Task: estimate the r2SCAN-D4//ωB97X-D3(BJ) result for the gas-phase abstraction Ir(EtCp)(CO)2 + NH2 → Ir(cyclo[C(CH2CH2)CHCHCHCH])(CO)2 + NH3 (remark: the same calculation in ωB97M-V missed its lab check on transition metals' reaction enthalpies).
Answer: reaction enthalpy at 298 K -27.2 kJ/mol

Task: estimate the r2SCAN on r2SCAN+rVV10 geometries result for reacted HCOOH (split into CHO2 (on Zn) and H (on O)) on hydroxylated wurtzite ZnO(10-10) (OH_t 3.0 nm⁻², OH_br 3.0 nm⁻², H2O 3.0 nm⁻²) (adsorbed at a surface density of 0.75 × 10¹⁴ per cm²) (remark: other products may be lower).
Answer: shift of the vacuum level by the adsorbate (relative to the adsorbate-free surface) 0.08 eV

Task: estimate the LAK + defect scattering theory result for a vacancy–carbon defect pair (Va_{Al}–C_{i}) in HfAl (No. 63) (in a hole beside the vacant site) (remark: not checked against measurements).
Answer: residual resistivity in the dilute limit (averaged over directions) 30.8 μΩ cm per at.%

Q: What does optB86b-vdW on r2SCAN geometries give for manganese on the vanadium site (Mn_{V}) in V2N (No. 162)?
A: The magnetic moment of Mn is 1.68 μB.

Q: What does r2SCAN+rVV10 give for the reaction O-H* + (O)2Ti(OiPr)2* → (O)3Ti(OiPr)* + iPrOH (later ligand exchange; following O-H* + Ti(OiPr)4 → O-Ti(OiPr)3* + iPrOH and then O-H* + O-Ti(OiPr)3* → (O)2Ti(OiPr)2* + iPrOH; the grafted Ti is bonded to two O and one OH of the surface) on hydroxylated α-Al2O3(0001) (15.3 bridging OH nm⁻²) (in-plane supercell area of 1.37 nm²)?
A: The highest occupied level of the slab (after the step, with any gaseous product gone, relative to vacuum) is -5.73 eV, the lowest unoccupied level of the slab (after the step, with any gaseous product gone, relative to vacuum) is -1.18 eV and the change in the cell's outward dipole (after the step, with any gaseous product gone, from the surface before the step) is 0.05 e Å.

Task: estimate the DFT-PBEsol result for a Zn monomer at a close-packed step on Cu(100).
Answer: energy at the step's foot relative to the terrace -0.373 eV

Q: What does DFT-HSE06 give for a vacant phosphorus site (Va_{P}) in zinc-blende GaP (No. 216) (total magnetic moment 0 μB for q = -1 and 1 μB for q = -2) (remark: one charge is never the lowest (negative U); such values missed their lab check)?
A: The emission width at 0 K (hole capture at charge -2) is 0.18 eV.

Task: estimate the G0W0@ωB97X-D3(BJ)//ωB97X-D3(BJ) result for gaseous GeEtCl3 (name: trichloro(ethyl)germane) (remark: not checked against measurements).
Answer: binding energy of occupied level 12 (counted from the highest, with levels of like energy grouped) 21.4 eV, binding energy of occupied level 13 (counted from the highest, with levels of like energy grouped) 25.0 eV, binding energy of occupied level 14 (counted from the highest, with levels of like energy grouped) 25.0 eV and binding energy of occupied level 15 (counted from the highest, with levels of like energy grouped) 26.3 eV

Task: estimate the HISS result for an In dangling bond (backed by two P and one O) with added OH near the interface of Al2O3 on In-terminated InP(001) (interface 2: InP(001)/Al2O3, lower InP face, cation termination, 0.3 Å into InP) (remark: one site in one model; shallow levels aren't counted; a lower structure may be missing; the passivant also bonds to other atoms).
Answer: stable charge across the gap of InP 0.00 e

Q: What does r2SCAN-D4/SMD//B3LYP-D4 give for the aqueous-phase hydrolysis of the In-N linkage by H3O⁺ in the In(OH)F(H2O)-NHIn(OH)2(H2O) cluster representing InN (3 more waters included explicitly, 1 mol dm⁻³ etchant, proceeds by hydrolysis) (remark: this method missed its lab check; the change with temperature is unreliable; the metal has fewer neighbors than in many solids, so may react far more easily than its film; the metal may hold too few waters; ωB97M-V's barriers on metals are below measured ones; forms with a further bridge, which can be much lower, were left out)?
A: The log10 of the Eyring rate per bond in s⁻¹ (80 °C, 1 mol/L of etchant) is 1.8 and the log10 of the Eyring rate per bond in s⁻¹ (160 °C, 1 mol/L of etchant) is 3.7.

Q: What does ωB97X-D3(BJ) (ωB97X-V for some structures) give for the reactant complex of the gas-phase reaction Ru(cymene) + C6H5OH → RuH(OC6H5)(cymene) (triplet; second reactant: a molecular model of a phenolic hydroxyl; surface modeled: an oxidised carbon mask, or a resist; cymene: p-cymene)?
A: The entropy at 298 K and 1 bar relative to the separated reactants is -189.0 J/(mol K).

Q: What does r2SCAN ΔSCF on r2SCAN+rVV10 geometries give for a C atom (bonded to 2 H, C and Al; one of 2 alike) of intact adsorbed AlEt3 on fluorinated m-HfO2(-111) slab with 18.3 F atoms per nm² of surface (adsorbed at a surface density of 0.76 × 10¹⁴ per cm²) (remark: its lab check passed, but had no case like this; the surface is metastable, as it has a lower form; partly dissociated, with a bond stretched by over 18%; a bond of the surface opens)?
A: The core-level C 1s binding energy (from the vacuum level of the adsorbate-free surface, calibrated to one measured line) is 289.50 eV.

Task: estimate the r2SCAN+rVV10 result for t-phase (P42/nmc) HfO2 containing 12.5 at.% La on a cation basis and compensating V_O on 3.12% of the O sites, with La successively filling adjacent cation planes parallel to (001) of the polar phase (no applied stress or strain, modeled with a Hf28La4O62 cell) (remark: this method missed its lab check; the tetragonal cell is distorted, and is tetragonal only on average; the cell is held, and may deform if free; the atoms moved further after the cell was relaxed, which leaves some stress).
Answer: mean static permittivity (at fixed strain) 38.2, lowest principal static permittivity (at fixed strain) 26.7, middle principal static permittivity (at fixed strain) 34.3 and highest principal static permittivity (at fixed strain) 53.7

Q: What does rev-vdW-DF2//r2SCAN+rVV10 give for SiH2(NEt2)2 adsorbed on bare hexagonal La2O3(0001) (0.62 intact molecules per nm²) (remark: not checked against measurements)?
A: The adsorption energy (negative if bound) is -1.53 eV.

Q: What does rev-vdW-DF2 give for CH3CH2I adsorbed on Mo(110) precovered with 1.1 PhMe per nm² (in-plane cell area 1.75 nm²) (remark: this method missed its lab check on clean surfaces)?
A: The adsorption energy (negative if bound) is -1.31 eV.

Task: estimate the DFT-r2SCAN result for an O atom (bonded to 2 Ga and 1 Zn; 3.23 Å from the defect) at an O vacancy holding two H (charge 0; as two H on metals; the missing O was bonded to 1 Ga and 3 Zn; nearest metals Ga at 1.8 Å, Zn at 2.1 Å, Zn at 2.2 Å, Zn at 3.1 Å and Zn at 3.2 Å) in a-GaZnO (Ga:Zn = 1:2) (remark: such values missed their lab check; a learned potential made the glass; includes a lasting rearrangement of the glass).
Answer: quadrupole coupling C_Q of ¹⁷O 5.32 MHz and field-gradient asymmetry η 0.66

Q: What does DFT-HSE06 give for a Si vacancy near the interface of HfO2/SiO2 on Si (110) (0.6 Å into the Si from interface 4, the lower (110) face of Si against SiO2, at a site bonded to 1 O + 3 Si) (remark: one site in one model; one charge is only metastable; the defect moves or rebonds away from this site; includes a wider rearrangement of the stack; not converged with the cell's size; this method missed its lab check; includes rebonding)?
A: The vertical level above valence band of Si (charge -2 to -1) is 0.80 eV, the relaxation energy after the vertical transition (charge -2 to -1) is 0.34 eV and the mass-weighted displacement ΔQ between the charge states (-1/-2) is 16.2 amu^½ Å.

Task: estimate the r2SCAN+rVV10 result for the reaction La-O + HCl → La-Cl + H-O of one molecule with one La-O bond in amorphous La2Si2O7 (at one 2.64 Å bond picked as typical, with the attacked La bonded to 8 O, and the leaving O to 1 Si and 3 La at angles of 94°, 98° and 113° to the bond, in the product) (remark: a learned potential made the glass; other bonds change too; the molecule falls apart with no barrier; the attacked bond doesn't fully break).
Answer: Bader charge of the attacked La 2.21 e, Bader charge of the leaving O -1.52 e, Bader charge of the molecule's Cl -0.74 e and Bader charge of the transferred H 0.66 e

Q: What does rev-vdW-DF2 give for gaseous TiC8Cl3H17N2, the monomer of Ti2(iPr-amd)2Cl6 (from the crystal, s.g. P21/c, 2 f.u./primitive cell)?
A: The dipole moment is 6.84 D and the lowest harmonic wavenumber is 16 cm-1.

Q: What does rev-vdW-DF2 give for the band of the Hf-N stretch of NH2 bonded to Hf (mixed with the motion of the slab's own bonds; one mode per cell) at the reacting site after the step N-H* + N-Hf(NH2)3* → (N)2Hf(NH2)2* + NH3 (earlier: HfCl4 binds at N-H and loses Cl as HCl, then NH3 replaces the grafted group's Cl with NH2, releasing HCl (three times)) on β-Si3N4(0001) with NH2 and NH coverages of 6.0 and 6.0 nm⁻² (in-plane cell area of 1.5 nm²) (remark: the product may have lower forms)?
A: The mean length of the stretching bonds is 2.078 Å.

Task: estimate the optB88-vdW//rev-vdW-DF2 result for Zr(MeCp)2(CH3) adsorbed on Si-terminated ZrSi2(021) (axes c < a < b) (remark: the same calculation in rev-vdW-DF2 missed its lab check).
Answer: formation energy (against Zr(s), CH4(g) and H2(g)) 9.54 eV

Task: estimate the r2SCAN+rVV10 result for Zn single atom + V_Te(top) in free-standing 1H-MoTe2 monolayer (relaxed adsorption geometry, approach from above).
Answer: Bader charge of Zn 0.12 e, Hirshfeld moment of Zn 0.18 μB, net spin moment 2 μB and shortest Zn-Mo distance 2.62 Å

Task: estimate the DD-PBE0 result for F_O in low-density a-InGaZnO4 (4.75 g/cm³) (O site originally coordinated by three Zn at 1.95, 2.00 and 2.05 Å and one In at 2.06 Å) (remark: a learned potential made the glass; not checked against measurements; one site in one model; one of its charges may have a lower form).
Answer: transition level below conduction band (+1/-1) -0.38 eV

Task: estimate the PW6B95-D3(BJ)//ωB97X-D3(BJ) result for gaseous Mo(NH2)4.
Answer: energy of the triplet relative to the singlet 31.7 kJ/mol

Q: What does rev-vdW-DF2//r2SCAN+rVV10 give for the etch step *TiI2 + *I → TiI3(g) (the Ti is an adatom, and takes I from the terrace) on Ti(0001) with 3.4 I per nm² on its terrace (1.19 nm² cell) (remark: not checked against measurements; its electronic state is in doubt; r2SCAN+rVV10's magnetism here may be an artefact; the product is barely a minimum)?
A: The reaction energy (to the adsorbed products, before desorption) is 0.42 eV.

Task: estimate the RPBE//rev-vdW-DF2 result for the reaction Si3H8* → SiH3SiH2SiH2* + H* on Si-terminated MnP-type RhSi(011) (axes b < a < c) precovered with 4.4 PF3 per nm² (in-plane cell area 1.58 nm²) (remark: the saddle has no imaginary mode on a rigid slab; any barrier to entering the layer is left out).
Answer: energy of the transition state relative to the gas-phase reactant 0.97 eV

Task: estimate the HSE06 ΔSCF result for a Si atom (bonded to 3 O at 1.58 to 1.59 Å and 1 F at 1.68 Å; bonded to the added F; 1.4 Å into the amorphous SiO2 from the interface) at a regular Si-Si bond with added F (charge +1; 0.2 Å into the amorphous SiO2 from the interface) in a stack of SiO2 film on the Si(001) substrate (remark: atoms' shifts narrowly missed their lab check; one small model of the interface; the frozen core made Si's shifts 12% too large in test molecules).
Answer: core-level Si 2p binding-energy shift (relative to the same atom without the defect) 2.70 eV

Task: estimate the PBEsol on HSE06 geometries result for a nitrogen–magnesium defect pair (N_{O}–Mg_{Zr}) in monoclinic ZrO2 (charge +2, spin 1/2, on the O site with 3 Zr at a mean 2.09 Å, about C1 symmetry, nucleus: Zr with 6 O at 2.00 to 2.30 Å and 1 N at 2.63 Å, 2.63 Å from the atom with the most spin).
Answer: quadrupole coupling eQVzz/h of ⁹¹Zr 54.1 MHz and net spin on the atom (in its Voronoi cell) 0.037 electrons

Q: What does HSE06 at r2SCAN's lattice give for a hydrogen–phosphorus defect pair (H_{i}–P_{Si}) in 3C-SiC (3C polytype, charge 0, C3v symmetry, local vibrational mode: the 3rd highest of 4 found about its light atoms, mostly of atoms other than the defect's H and P, 2-fold degenerate, in a phonon gap) (remark: its lab check passed, but had no case like this; the defect has a further local mode, which wasn't calculated)?
A: The harmonic wavenumber is 724 cm-1.

Task: estimate the HSE06 on r2SCAN geometries result for vacancy-type Frank partial with interstitial O at its core, in Si (No. 227) (Burgers vector 1/3⟨111⟩, line along ⟨110⟩, fault plane (111), core structure: 5/7 ring, with every atom fourfold, one defect per 15.4 Å of line) (remark: the same calculation in r2SCAN missed its lab check).
Answer: binding energy to the dislocation (positive if they attract, Fermi level 0.17 eV above the valence band) 1.43 eV and binding energy to the dislocation (positive if they attract, Fermi level 0.92 eV above the valence band) 1.43 eV

Q: What does optB88-vdW//rev-vdW-DF2 give for the reaction SiH3SiHSiH3* → SiH3SiH* + SiH3* on Si-terminated TiSi(210) (axes b < c < a) (remark: not checked against measurements; an adsorbate has partly split)?
A: The reaction energy (each species adsorbed separately) is 0.21 eV.

Task: estimate the r2SCAN on r2SCAN+rVV10 geometries result for the reaction Si-O + NH3 → Si-NH2 + H-O of one molecule with one Si-O bond in Hf2Si2O5N2 (amorphous) (site-averaged over 3 representative bonds) (remark: barely checked against measurements; a learned potential made the glass; probably about 0.2 eV too low, to judge by coupled cluster on molecules; the search is unsure in glasses with a metal; a higher saddle may lie on the way; includes the molecule's move from another atom, where it may react more easily; at some sites a higher saddle may lie on the way).
Answer: activation barrier (from the molecule's lowest state beside the bond) 1.97 eV